Computed values

Calculations on the (100) surface of BiS2 (space group P21) (ending in Bi over S, from the bulk band edges) with HSE06 hybrid DFT yield an ionization potential of 5.44 eV.
With r2SCAN+U, we obtain for the (110) surface of NiSb2O6 (space group P42/mnm) (ending in 3 O over Ni2Sb4O6, from the bulk band edges) an ionization potential of 8.38 eV.